Simulation summary

r²SCAN+U predicts that CeGdAl2O6 [Imm2] has a Ce magnetic moment of -0.93 μ_B and a Gd magnetic moment of 6.88 μ_B.